First-principles data

| Crystal | Space group | Case | Functional | Remark | Result |
|---|---|---|---|---|---|
| SrLaPSe | R3m | +0.8% biaxial strain in the (0001) plane | PBEsol | - | E(ε) − E(0) 1.157 meV/atom; half-trace of the in-plane stress tensor (compression negative) 0.810 GPa |
| Ga5Al2P3Sb4 | #160 | (0001) biaxial strain, ε = -3% | PET-OMAD-S (machine-learned potential) | - | E(ε) − E(0) 17.83 meV/atom; half-trace of the in-plane stress tensor (compression negative) -3.995 GPa |
| zinc-blende Si0.5Ge0.5 | - | under +1.5% shear between [001] and [110] | vdW-DF-cx | - | E(ε) − E(0) 1.036 meV/atom; σ_shear 1.009 GPa |
| BaCa4Cd | P4/mmm | -1.5% biaxial strain in the (001) plane | PBEsol | doubtful | E(ε) − E(0) 1.801 meV/atom |